First-principles data

Q: What does HSE12s give for Bi substituting for Ge in SrMg6Ge2 (P4/mmm) (1 in 8)?
A: The density of states within about 0.4 eV of the Fermi level is 0.300 states/eV per atom.

Task: estimate the WC result for cubic Co7Pt (Fm-3m).
Answer: density of states within about 0.4 eV of the Fermi level 1.190 states/eV per atom, spin polarisation near the Fermi level -63.37 % and largest spin moment on one atom 1.784 μB

Task: estimate the HSE06 result for a substitutional Cd impurity at the Al site in hexagonal Nb4AlC3 (P6_3/mmc) (25% Cd).
Answer: density of states within about 0.4 eV of the Fermi level 0.229 states/eV per atom

Q: What does LDA give for 1T-ZrTe2 (P-3m1)?
A: The density of states within about 0.4 eV of the Fermi level is 0.332 states/eV per atom.

Q: What does LAK give for a substitutional Y impurity at the Ta site in AlB2-type tantalum diboride (12.5% Y)?
A: The density of states within about 0.4 eV of the Fermi level is 0.300 states/eV per atom.

Task: estimate the HSE06 result for a neutral As-site vacancy (5-fold site) in tetragonal neptunium diarsenide (NpAs2) (P4/nmm) (24-atom cell).
Answer: density of states within about 0.4 eV of the Fermi level 0.332 states/eV per atom, spin polarisation near the Fermi level 22.15 %, net spin moment of the cell 25.31 μB and largest spin moment on one atom 3.077 μB

Q: What does SCAN+rVV10 give for V2CrCo (P4/mmm)?
A: The density of states within about 0.4 eV of the Fermi level is 0.764 states/eV per atom, the spin polarisation near the Fermi level is 37.60 % and the largest spin moment on one atom is 1.395 μB.

Q: What does HISS give for As substituting for Sn in HfPd9Sn2 (P4/mmm) (1 in 4)?
A: The density of states within about 0.4 eV of the Fermi level is 0.217 states/eV per atom.

Task: estimate the OFR2 result for neutral antisite Sn on the Pd sublattice (site 2 of 5) in tetragonal NbPd12Sn3 (P4/mmm) (32-atom cell).
Answer: density of states within about 0.4 eV of the Fermi level 0.483 states/eV per atom

Q: What does MS1 give for anti-ThCr2Si2-type La2BiO2?
A: The density of states within about 0.4 eV of the Fermi level is 0.164 states/eV per atom.

Task: estimate the r2SCAN result for Na2MnSnO4 (P2/m).
Answer: density of states within about 0.4 eV of the Fermi level 0.076 states/eV per atom, spin polarisation near the Fermi level 95.79 % and largest spin moment on one atom 4.384 μB

Task: estimate the PBEsol result for a substitutional Zn impurity at the Mg site in tetragonal CaMgIn (P4/nmm) (1 in 16).
Answer: density of states within about 0.4 eV of the Fermi level 0.514 states/eV per atom

Q: What does optB88-vdW give for a substitutional Pt impurity at the Au site (11-fold site) in hexagonal Au4Ag7 (P-6m2) (1 in 16)?
A: The density of states within about 0.4 eV of the Fermi level is 0.284 states/eV per atom.

Task: estimate the PBEsol result for a neutral H interstitial defect in tetragonal Sr2Zn3Ga5 (P-4m2) (30-atom cell) (remark: doubtful).
Answer: density of states within about 0.4 eV of the Fermi level 0.294 states/eV per atom

Q: What does PBEsol give for a neutral Ti-site vacancy in hexagonal TiCu3Al2 (P6_3/mmc) (48-atom cell)?
A: The density of states within about 0.4 eV of the Fermi level is 0.472 states/eV per atom.

Task: estimate the r2SCAN result for a substitutional Fe impurity at the Co site in orthorhombic TaRuCoPt (Pmmm) (1 in 8).
Answer: density of states within about 0.4 eV of the Fermi level 0.560 states/eV per atom, spin polarisation near the Fermi level -32.08 %, net spin moment of the cell 13.59 μB and largest spin moment on one atom 2.790 μB